With DFT (PBEsol), we obtain for the (001) RuIn3 surface (P42/mnm) (7.2 Å film) a surface energy of 1.5 J/m².
With DFT (PBE), we obtain for the (100) Ga2AlP3 surface (Imm2) (5.8 Å film) (remark: doubtful: it includes the strain energy of another functional's geometry) a surface energy of 0.9 J/m².
Calculations on the (10-10) RuNi2Si6 surface (P-3m1) (6.7 Å film) with BLYP (remark: doubtful: it includes the strain energy of another functional's geometry) yield a surface energy of 0.8 J/m².
With DFT (PBE), we obtain for the (010) Fe5Ni surface (Cmmm) (5.9 Å film) (remark: doubtful: it includes the strain energy of another functional's geometry) a surface energy of 2.5 J/m².
With DFT (PBE), we obtain for the (100) D0a Cu3Al surface (6.4 Å film) a surface energy of 1.3 J/m².
With BLYP+U, we obtain for the (101) surface of CuO (P42/mmc) (7.6 Å film) (remark: doubtful: it includes the strain energy of another functional's geometry) a surface energy of 0.4 J/m².
With r2SCAN+rVV10, we obtain for the (110) indium antimonide-I surface (4.6 Å film) (remark: doubtful: it includes the strain energy of another functional's geometry) a surface energy of 0.5 J/m².
With SCAN, we obtain for the (010) MnP-type platinum monogermanide surface (7.4 Å film) (remark: doubtful: it includes the strain energy of another functional's geometry) a surface energy of 1.4 J/m².
Calculations on the (10-10) surface of wurtzite GaAs (P63mc) (6.9 Å film) with SevenNet-l3i5 (machine-learned potential) yield a surface energy of 0.5 J/m². Experiment gives GaAs (zinc-blende, F-43m) a surface energy of 0.86 J/m² ((110) face).
With PET-OMat-S (machine-learned potential), we obtain for the (001) surface of MgO (Fm-3m) (4.2 Å film) a surface energy of 0.9 J/m². As measured, it has a surface energy of 1.2 J/m² ((001) face, extrapolated to 0 K, cleavage or contact angle).
Calculations on the (010) IrPtSi2 surface (P21/m) (7.1 Å film) with PW91 yield a surface energy of 2.0 J/m².
With DFT (PBE), we obtain for the (100) Ca2Au2Pb surface (P4/mbm) (7.8 Å film) (remark: doubtful: it includes the strain energy of another functional's geometry) a surface energy of 0.7 J/m².
With DFT (PBEsol), we obtain for the (11-20) Zn5S3Se2 surface (R3m) (7.7 Å film) a surface energy of 0.4 J/m².
With r2SCAN meta-GGA, we obtain for the (11-20) copper indium oxide surface (P3m1) (3.5 Å film) a surface energy of 0.6 J/m².
Calculations on the (100) Cd4HgTe5 surface (Imm2) (9.2 Å film) with DFT (PBE) (remark: doubtful: it includes the strain energy of another functional's geometry) yield a surface energy of 0.2 J/m².
With DFT (PBEsol), we obtain for the (010) surface of GeSiP2 (Cm) (3.5 Å film) a surface energy of 0.7 J/m².